Simulation summary

Task: estimate the PBEsol result for a 4-atom Ag cluster on bare RuAl(110) (lowest flat-lying form).
Answer: shortest Ag-Ag bond length in the cluster 2.84 angstrom, distance to the nearest surface Al atom 2.60 angstrom, total Bader charge of the cluster -0.87 e, Σm_Hirshfeld over the cluster atoms (spin only) 0.0 μB and adhesion energy relative to the free cluster frozen in its supported geometry (positive = bound) 7.11 eV